DFT results

TiAlN₂ [I4₁/amd], bromine at an interstitial site (Brᵢ), Br replaces N and the displaced N goes off-lattice (lowest-energy site), neighbours 3 Al/3 Ti/8 N
functional: r2SCAN meta-GGA
Bader charge on Br: -0.96 e
QTAIM atomic basin volume of Br: 17.5 Å^3

Ni₂Al₃ [P3̄m1], Brᵢ diffusion, minimum-energy state with Br replacing and expelling an Ni atom, at the highest saddle for diffusion within the (001) plane, 8 Al and 5 Ni around Br
functional: r2SCAN meta-GGA
Bader charge on Br: -1.13 e
QTAIM atomic basin volume of Br: 19.7 Å^3